Simulation summary

trigonal PmTiSbO₆ (P312) was studied in PBEsol, quasi-harmonic to first order, where its thermal expansion along c at 300 K by PBEsol equals 4.8 10⁻⁶/K.
Within PBEsol, quasi-harmonic to first order, rhombohedral Zr₃Nb₆Ge₂C₇ (R3̄m) is found to have a thermal expansion along c at 300 K by PBEsol of 12.0 10⁻⁶/K.